Simulation summary

At the harmonic transition-state theory on RPBE//rev-vdW-DF2 level, the reaction Ru(C6H6)(chd)* → Ru(C6H6)* + chd* on Ru(0001) precovered with 10.1 H per nm² (1.59 nm² cell, chd: 1,3-cyclohexadiene) (remark: the search may have missed a lower arrangement of the layer; only an estimate, as no saddle converged; may be too fast, as any rise to the separated fragments isn't counted) shows a log10 of the reactive uptake coefficient at 300 °C, excluding site blocking by the layer of -56.1.
According to harmonic transition-state theory on optB88-vdW//rev-vdW-DF2, NH3* → NH2* + H* on Mo(110) precovered with 8.9 Cl/nm² (1.12 nm² cell) (remark: the same calculation in rev-vdW-DF2 missed its lab check on clean surfaces' barriers; the barrier may be too high, as the path starts above the reactants' lowest state) has a log10 of the reactive uptake coefficient at 300 °C, excluding site blocking by the layer of -11.3.
According to harmonic transition-state theory on r²SCAN+rVV10//rev-vdW-DF2, the reaction Rh(C2H4)2(Cp)* → Rh(cyclo[CCHCHCHCH])(C2H4)2* + H* on Rh(111) precovered with 5.1 O per nm² (1.57 nm² cell) (remark: the same calculation in rev-vdW-DF2 missed its lab check on clean surfaces' barriers; any barrier to entering the layer is left out; the slab's lower magnetic state isn't used; may be too fast, as any rise to the separated fragments isn't counted) has a log10 of the reactive uptake coefficient at 300 °C, excluding site blocking by the layer of 0.0.
According to harmonic transition-state theory on optB88-vdW//rev-vdW-DF2, CH3CH2OH* → CH2CH2OH* + H* on Ir(111) precovered with 11.6 F/nm² (1.03 nm² cell) (remark: the same calculation in rev-vdW-DF2 missed its lab check on clean surfaces' barriers; any barrier to entering the layer is left out) has a log10 of the reactive uptake coefficient at 300 °C, excluding site blocking by the layer of 0.0.